Computed values

Task: estimate the DFT-PBEsol result for the (001) surface of monoclinic lanthanum tantalate (d_slab = 11.5 Å).
Answer: average nearest-neighbor distance ⟨dNN⟩ 1.989 Å, film thickness t from the outermost nuclear positions 10.73 Å and smallest interatomic separation 1.846 Å

Q: What does DFT-PBEsol give for the (010) surface of ZrHf3CN (No. 38) (d_slab = 7.5 Å)?
A: The average nearest-neighbor distance ⟨dNN⟩ is 2.209 Å, the film thickness t from the outermost nuclear positions is 6.596 Å and the smallest interatomic separation is 2.172 Å.

Q: What does DFT-PBE give for the (110) surface of B2 cobalt aluminide (No. 221) (d_slab = 22.2 Å)?
A: The average nearest-neighbor distance ⟨dNN⟩ is 2.449 Å, the film thickness t from the outermost nuclear positions is 20.38 Å and the smallest interatomic separation is 2.396 Å.

Task: estimate the DFT-PBE result for the (110) surface of B2 nickel monoaluminide (No. 221) (d_slab = 8.2 Å).
Answer: average nearest-neighbor distance ⟨dNN⟩ 2.457 Å, film thickness t from the outermost nuclear positions 6.270 Å and smallest interatomic separation 2.414 Å

Task: estimate the DFT-PBE result for the (100) surface of tantalum arsenide (No. 109) (d_slab = 5.2 Å).
Answer: average nearest-neighbor distance ⟨dNN⟩ 2.582 Å, film thickness t from the outermost nuclear positions 3.820 Å and smallest interatomic separation 2.460 Å

Task: estimate the DFT-PBEsol result for the (10-11) surface of Y2TeO6 (No. 148) (d_slab = 19.5 Å).
Answer: average nearest-neighbor distance ⟨dNN⟩ 1.970 Å, film thickness t from the outermost nuclear positions 18.07 Å and smallest interatomic separation 1.884 Å

Q: What does DFT-PBEsol give for the (110) surface of fcc copper (d_slab = 5.0 Å)?
A: The average nearest-neighbor distance ⟨dNN⟩ is 2.458 Å, the film thickness t from the outermost nuclear positions is 3.605 Å and the smallest interatomic separation is 2.458 Å.

Task: estimate the DFT-PBE result for the (11-20) surface of PtBaSb (No. 187) (d_slab = 11.5 Å).
Answer: average nearest-neighbor distance ⟨dNN⟩ 2.898 Å, film thickness t from the outermost nuclear positions 9.681 Å and smallest interatomic separation 2.587 Å

Task: estimate the DFT-PBE result for the (100) surface of CdK2SiSe4 (No. 82) (d_slab = 7.5 Å).
Answer: average nearest-neighbor distance ⟨dNN⟩ 2.583 Å, film thickness t from the outermost nuclear positions 6.249 Å and smallest interatomic separation 2.210 Å

Q: What does DFT-PBE give for a (111) film of PtNi3 (about 8 Å thick, with Mn for the outermost Pt)?
A: The average nearest-neighbor distance ⟨dNN⟩ is 2.522 Å, the z_max − z_min of the atomic positions is 6.385 Å and the nearest-neighbour distance from a substitution site to the rest of the slab is 2.586 Å.

Task: estimate the DFT-PBEsol result for the (0001) surface of α-quartz silica (No. 154) (d_slab = 9.1 Å).
Answer: average nearest-neighbor distance ⟨dNN⟩ 1.593 Å, film thickness t from the outermost nuclear positions 8.164 Å and smallest interatomic separation 1.520 Å

Q: What does DFT-PBEsol give for the (11-20) surface of ZrSiC2 (No. 186) (d_slab = 8.2 Å)?
A: The average nearest-neighbor distance ⟨dNN⟩ is 1.925 Å, the film thickness t from the outermost nuclear positions is 6.900 Å and the smallest interatomic separation is 1.781 Å.

Q: What does DFT-PBE give for the (001) surface of AgLi (No. 141) (d_slab = 4.5 Å)?
A: The average nearest-neighbor distance ⟨dNN⟩ is 2.805 Å, the film thickness t from the outermost nuclear positions is 3.272 Å and the smallest interatomic separation is 2.769 Å.

Task: estimate the DFT (LDA) result for the (11-20) surface of ScCdInO4 (R3m) (6.8 Å film).
Answer: average nearest-neighbor distance ⟨dNN⟩ 2.048 Å, film thickness t from the outermost nuclear positions 5.583 Å and smallest interatomic separation 1.917 Å

Q: What does DFT-PBEsol give for a slab model of the (110) surface of WNi (roughly 9 Å in thickness, outermost W sites occupied by Mn)?
A: The average nearest-neighbor distance ⟨dNN⟩ is 2.521 Å, the z_max − z_min of the atomic positions is 7.358 Å and the nearest-neighbour distance from a substitution site to the rest of the slab is 2.597 Å.

Task: estimate the DFT-PBE result for a sheet of Mo3Te2Se4.
Answer: average nearest-neighbor distance ⟨dNN⟩ 2.587 Å, z_max − z_min of the atomic positions 3.779 Å, cell length a 5.873 Å, average distance from Te to its 3 nearest neighbors 2.732 Å and average distance from Se to its 3 nearest neighbors 2.546 Å